At the rSCAN level, a 2D sheet of S1 Se2 Sn1 Te1 Ti1 shows an ionization potential of 5.82 eV.
At the r²SCAN level, a 2D sheet of C2 Sb1 V1 (+1.2% biaxial strain in its plane) (remark: doubtful) shows an ionization potential of 5.93 eV.
According to LDA, a 2D sheet of GeSe (germanium selenide) (-0.5% biaxial strain in its plane) (remark: doubtful) has an ionization potential of 5.79 eV.
According to HSE06@PBE, a 2D sheet of Ga1 In1 S1 Se1 (+2.4% uniaxial strain in its plane, at right angles to a shortest lattice vector) (remark: doubtful) has an ionization potential of 6.59 eV.
At the LDA level, a 2D sheet of Nb1 Re1 S4 (+2.4% biaxial strain in its plane) shows an ionization potential of 5.82 eV.
At the HSEsol level, a 2D sheet of Mo1 S4 W1 (-1.5% biaxial strain in its plane) shows an ionization potential of 6.20 eV.
At the GGA-PBE level, a 2D sheet of Ge1 O2 Sn1 shows an ionization potential of 5.43 eV.
At the RPBE level, a sheet of Mo2SSe3 (remark: doubtful) shows an ionization potential of 5.21 eV.
According to GGA-PBEsol, a sheet of As2Se3 (+2.4% uniaxial strain in its plane, at right angles to a shortest lattice vector, other dimensions held) has an ionization potential of 5.24 eV.
According to LDA, a 2D sheet of GaTe (gallium telluride) (on the lattice of GaSe) has an ionization potential of 4.47 eV.
At the HSE06@PBE level, a 2D sheet of Bi1 S3 Sb1 (remark: doubtful) shows an ionization potential of 6.48 eV.
According to BLYP, a 2D sheet of Ga1 In1 Se2 (+2% biaxial strain in its plane) has an ionization potential of 5.55 eV.